Calculated properties

compound; space group; functional; density of states within about 0.4 eV of the Fermi level [states/eV per atom]
Pb3Si4Ge7; Cm; DFT (LDA); 0.124